| Crystal | System | Method | Remark | Average formation energy per adsorbate at a coverage of 18.3 nm⁻², relative to bulk Mo [eV] |
|---|---|---|---|---|
| an adlayer of atomic Mo on Mo(111) | 1.2 nm² cell | r²SCAN+rVV10//rev-vdW-DF2 | not checked against measurements; a forced packing, past saturation | 0.29 |